Si DB (N_3 back-bonds) with added O, Si₃N₄ on polar Al₀.₂₅Ga₀.₇₅N, near-interface, Si₃N₄/Al₀.₂₅Ga₀.₇₅N interface #2 (N-polar, (0001̄)), 1.0 Å on the amorphous Si₃N₄ side by TASK (remark: one site in one model; shallow levels aren't counted; a lower structure may be missing; the passivant also bonds to other atoms; its rebonding leaves an atom further out short of a bond) → stable charge with the Fermi level at the VBM of Al0.25Ga0.75N 1 e, stable charge with the Fermi level at the CBM of Al0.25Ga0.75N -1 e
N vacancy close to the SiO₂/Al₀.₂₅Ga₀.₇₅N interface for the two polar orientations of Al₀.₂₅Ga₀.₇₅N, 3.2 Å into Al₀.₂₅Ga₀.₇₅N from interface 2, N-face Al₀.₂₅Ga₀.₇₅N (0001̄) / SiO₂, mixed 2 Al, 2 Ga coordination by hybrid DFT (HSE06) (remark: one site in one model; shallow levels aren't counted; includes a wider rearrangement of the stack) → stable charge with the Fermi level at the VBM of Al0.25Ga0.75N 3 e, stable charge with the Fermi level at the CBM of Al0.25Ga0.75N -1 e